DFT results

| Crystal | Symmetry | Functional | Result | experiment |
|---|---|---|---|---|
| SrCaAs2 | P-62m | r²SCAN+rVV10 | magnetic moment per atom 0.0 μ_B/atom | - |
| LaBi3As4 | Pm-3m | r²SCAN with spin-orbit coupling | r2SCAN+SOC band gap 0.00 eV | - |
| O3 Rb1 Re1 | No. 221 | PBEsol | Allen–Dynes logarithmic average frequency 41.3 meV; λep⟨(ħω)²⟩ 559 meV² | - |
| KTaO3 | Pm-3m | r²SCAN, of the electrons alone, at long wavelengths | n 2.215; birefringence δ 0.000 | refractive index 2.216 (single crystal) |